DFT results

surface decomposition of AlH(CH3)2Br* to AlH(CH3)2* + Br* on the Al termination of Al3Ti(110) | harmonic transition-state theory on RPBE//rev-vdW-DF2 | log10 of the forward rate constant in s⁻¹ (200 °C) 11.4 | log10 of the forward rate constant in s⁻¹ (300 °C) 11.7 | log10 of the forward rate constant in s⁻¹ (400 °C) 11.9 | log10 of the backward rate constant in s⁻¹ (300 °C, per site at unit coverages) 10.1